C10H11N3O2S (space group Cc) was studied in r²SCAN+rVV10 shifted to the HSE06 gap, where its onset of direct absorption at 1 per μm equals 4.24 eV, its calculated onset above band gap equals 0.03 eV, its onset of direct absorption at 10 per μm equals 4.42 eV, its direct absorption at 589 nm equals 0.00 per μm and its efficiency of an ideal solar cell 0.5 μm thick by direct absorption equals 0.0 %. triclinic C17H15NO5 (space group P-1, No. 2) was studied in r²SCAN+rVV10 shifted to the HSE06 gap, where its onset of direct absorption at 1 per μm equals 3.44 eV, its calculated onset above band gap equals 0.00 eV, its onset of direct absorption at 10 per μm equals 3.44 eV, its direct absorption at 589 nm equals 0.00 per μm and its efficiency of an ideal solar cell 0.5 μm thick by direct absorption equals 1.5 %. Within r²SCAN shifted to the HSE06 gap, tetragonal Ra3SrCa2Mo2O12 (space group P-4m2, No. 115) is found to have an onset of direct absorption at 1 per μm of 3.86 eV, a calculated onset above band gap of 0.42 eV, an onset of direct absorption at 10 per μm of 3.99 eV, a direct absorption at 589 nm of 0.00 per μm and an efficiency of an ideal solar cell 0.5 μm thick by direct absorption of 0.4 %. triclinic C34H22N4O8 (space group P-1, No. 2) was studied in r²SCAN+rVV10 shifted to the HSE06 gap, where its onset of direct absorption at 1 per μm equals 3.99 eV, its calculated onset above band gap equals 0.54 eV, its onset of direct absorption at 10 per μm equals 4.13 eV, its direct absorption at 589 nm equals 0.00 per μm and its efficiency of an ideal solar cell 0.5 μm thick by direct absorption equals 0.2 %. Within r²SCAN+rVV10 shifted to the HSE06 gap, C13H14ClNO2S2 (space group P21) is found to have an onset of direct absorption at 1 per μm of 3.68 eV, a calculated onset above band gap of 0.09 eV, an onset of direct absorption at 10 per μm of 4.03 eV, a direct absorption at 589 nm of 0.00 per μm and an efficiency of an ideal solar cell 0.5 μm thick by direct absorption of 0.7 %. Within r²SCAN+rVV10 shifted to the HSE06 gap, trigonal HgB2C8N8 (space group P-3m1, No. 164) is found to have an onset of direct absorption at 1 per μm of 6.99 eV, a calculated onset above band gap of 0.61 eV, an onset of direct absorption at 10 per μm of 7.38 eV, a direct absorption at 589 nm of 0.00 per μm and an efficiency of an ideal solar cell 0.5 μm thick by direct absorption of 0.0 %. Within r²SCAN shifted to the HSE06 gap, Ba4Sn3O10 (space group I4/mmm) is found to have an onset of direct absorption at 1 per μm of 3.49 eV, a calculated onset above band gap of 0.37 eV, an onset of direct absorption at 10 per μm of 5.39 eV, a direct absorption at 589 nm of 0.00 per μm and an efficiency of an ideal solar cell 0.5 μm thick by direct absorption of 1.2 %. TlYBeF6 (space group P21/m) was studied in r²SCAN shifted to the HSE06 gap with spin–orbit coupling, where its onset of direct absorption at 1 per μm equals 6.48 eV, its calculated onset above band gap equals 0.15 eV, its onset of direct absorption at 10 per μm equals 6.48 eV, its direct absorption at 589 nm equals 0.00 per μm and its efficiency of an ideal solar cell 0.5 μm thick by direct absorption equals 0.0 %. triclinic MgS2O6·6H2O (space group P-1, No. 2) was studied in r²SCAN+rVV10 shifted to the HSE06 gap, where its onset of direct absorption at 1 per μm equals 7.38 eV, its calculated onset above band gap equals 0.08 eV, its onset of direct absorption at 10 per μm equals 7.42 eV, its direct absorption at 589 nm equals 0.00 per μm and its efficiency of an ideal solar cell 0.5 μm thick by direct absorption equals 0.0 %. rhombohedral K3Tl3HgBr8 (space group R-3m, No. 166) was studied in r²SCAN+rVV10 shifted to the HSE06 gap, where its onset of direct absorption at 1 per μm equals 3.36 eV, its calculated onset above band gap equals 0.36 eV, its onset of direct absorption at 10 per μm equals 4.41 eV, its direct absorption at 589 nm equals 0.00 per μm and its efficiency of an ideal solar cell 0.5 μm thick by direct absorption equals 1.5 %. Within r²SCAN+rVV10 shifted to the HSE06 gap, RbHgBrCl2 (space group Cmcm) is found to have an onset of direct absorption at 1 per μm of 3.65 eV, a calculated onset above band gap of 0.79 eV, an onset of direct absorption at 10 per μm of 3.82 eV, a direct absorption at 589 nm of 0.00 per μm and an efficiency of an ideal solar cell 0.5 μm thick by direct absorption of 0.6 %. monoclinic KGdBeF6 (space group P21/m, No. 11) was studied in r²SCAN shifted to the HSE06 gap, where its onset of direct absorption at 1 per μm equals 9.86 eV, its calculated onset above band gap equals 0.26 eV, its onset of direct absorption at 10 per μm equals 10.02 eV, its direct absorption at 589 nm equals 0.00 per μm and its efficiency of an ideal solar cell 0.5 μm thick by direct absorption equals 0.0 %.